Simulation summary

Q: What does r²SCAN ΔSCF give for a Zn atom (with a share of the trapped electrons; neighbours O at 2.01, 2.02 and 2.04 Å; nearest metal In at 2.65 Å; 1.52 Å from the defect) at an O vacancy (charge 0; the missing O was bonded to 2 In, 1 Ga and 1 Zn; nearest metals Zn at 1.5 Å, In at 1.9 Å, Ga at 2.1 Å, In at 3.0 Å and Ga at 3.6 Å) in amorphous InGaZnO$_{4}$ quenched at 3 K/ps (remark: not checked against measurements; a learned potential made the glass; includes a lasting rearrangement of the glass)?
A: The Zn 2p core-level binding energy shift relative to the Zn average in the defect-free film is -0.02 eV.